DFT results

We ran PBE0 with 21% exact exchange on Pb2SnCl6 in Pnma (share: 21) and found that its band gap calculated using PBE0 with 21% Hartree–Fock exchange is 4.67 eV.

We ran r²SCAN on Li2SeO4·H2O in P1 and found that its energy above the convex hull of competing phases is 15 meV atom⁻¹.

When CsBiO2 in C2/c is calculated with vdW-DF-cx, the magnetic moment is 0.0 μB per atom.

When cubic perovskite barium metasilicate in Pm-3m is calculated with r²SCAN, the CBM effective mass is 0.27 m_0.

When PrPd5Al2(116) surface in I4/mmm is calculated with r²SCAN, the γ_surf is 1.5 J m⁻².

When Sr7NiGe in P-6m2 is calculated with GGA-PBEsol, the formation energy per atom is -0.2 eV per atom.

We ran r²SCAN on BaNbO2N in Pma2 and found that its CBM effective mass is 0.26 m_0.

When GeNb3Te3 in P6_3/m is calculated with r²SCAN+rVV10, the density is 7.12 g/cc, the energy above the convex hull of competing phases is 56 meV atom⁻¹, the cohesive energy is 5.06 eV per atom and the density of states at the Fermi energy is 0.46 per eV per atom.